DFT results

crystal, space group, case, experimental value, method, remark, result
CuZrP2, P4/nmm, -, -, MS-B86bl, -, electronic density of states near the Fermi level (within about 0.2 eV) 0.319 states/eV per atom
TaMoN(010) slab, Cm, film thickness 5.9 Å, -, optB88-vdW, "doubtful: the cells may differ in a second way, such as a distortion that only some of them made, so their differences needn't come from the stated change", electronic density of states near the Fermi level (within about 0.2 eV) 0.611 states/eV per atom
MoPtNi4, F-43m, "Zn_Ni defect, 1 of 16 replaced", -, SG4, -, electronic density of states near the Fermi level (within about 0.4 eV) 0.998 states/eV per atom
Mg2CdHgSe4, P1, "Ga substituting for Hg, 1 in 4", -, HSE06, -, theoretical width of the largest electronic gap close to E_F 1.827 eV; theoretical energy of the lowest unoccupied state relative to the highest occupied state 0.000 eV
SrPdAuSi2, I-4m2, "Ga_Si defect, 1 of 10 replaced", -, r2SCAN, -, ΔE_sub -0.10 eV
Rh4PtAl5, P4/mmm, -, -, rev-vdW-DF2, -, electronic density of states near the Fermi level (within about 0.4 eV) 0.320 states/eV per atom
TiTa2Ge6, -, "(001)-oriented film, approximately 14 Å in thickness, {0001}-oriented in the parent hexagonal frame, molybdenum in place of the outermost tantalum", -, PBEsol, -, work function φ 4.52 eV
NbRh8, I4/mmm, -, -, MACE-MPA-0 (machine-learned potential), -, formation energy from the elements -0.21 eV per atom
Nb5Fe(100) slab, Cmmm, film thickness 9.1 Å, -, PBEsol, -, work function φ 4.54 eV
CdS(101) slab, P42/mnm, film thickness 10.7 Å, CdS (P63mc): ionisation energy = 7.21 eV, LDA, -, VBM depth below vacuum 6.16 eV
Pt3In8Ga, Pm-3m, "neutral V_Pt defect, cell size N_atoms = 24", -, optB88-vdW, -, electronic density of states near the Fermi level (within about 0.4 eV) 0.363 states/eV per atom
CoIrRu16, C2/m, -, -, GFN1-xTB (tight binding), -, mixing enthalpy with respect to I4/mmm IrRu8 and I4/mmm CoRu8 -3.568 meV atom⁻¹
Ir2ZnGa, Fm-3m, "neutral V_Ir defect, vs. pure elements, 32 atoms/cell", -, HSE06, doubtful: it includes the strain energy of another functional's geometry, ΔE_f 1.42 eV
K2Li2RhO4, C2/m, -, -, MACE-MPA-0 (machine-learned potential), -, bulk modulus B 61 GPa
TiPt2Al4(11-20) slab, R-3m, film thickness 10.7 Å, -, HSE06, -, electronic density of states near the Fermi level (within about 0.2 eV) 0.256 states/eV per atom; spin polarization near the Fermi level 4.84 %; maximum local spin moment 0.986 μB
Ga3Al2N2As3(11-20) slab, R3m, film thickness 3.7 Å, -, PBEsol, -, theoretical electronic band gap 2.16 eV